Computed values

compound, case, functional, remark, end-point energy difference of the switching path (final minus initial) at fixed dopant arrangement [meV per formula unit], Ps along c (ΔP/2) [μC/cm²]
polar orthorhombic (Pca21) Hf0.5Zr0.5O2 with Ag on 6.25% of the cation sites and compensating vacancies on 4.69% of the O sites, "stress-free, one quasi-random Hf15Zr15Ag2O61 cell, uniform polarization reversal through the tetragonal structure", r2SCAN+rVV10, not checked against measurements; the tetragonal structure is distorted, 15.4, 35.2